Simulation summary

compound, system, theory, remark, E_el(quintet) − E_el(triplet) [eV]
gaseous Co(tBu-dad)2⁺, "triplet, cation of: bis(1,4-di-tert-butyl-1,4-diazabutadiene)cobalt", ωB97M-V//ωB97X-D3(BJ), spin-contaminated, 0.35